Simulation summary

When a Nb_Al center in Al7BN8 (space group Cm) (ordered alloy, Wyckoff position 4b, coordinated by 4 N at an average distance of 1.90 Å) is calculated with HSE06, the r_min(Nb–N), charge state q = +2 is 1.84 Å, the off-center displacement of Nb (charge state +2) is 0.12 Å, the r_min(Nb–N), charge state q = +1 is 1.98 Å, the off-center displacement of Nb (charge state +1) is 0.13 Å, the r_min(Nb–N), charge state q = 0 is 1.98 Å and the off-center displacement of Nb (charge state 0) is 0.23 Å.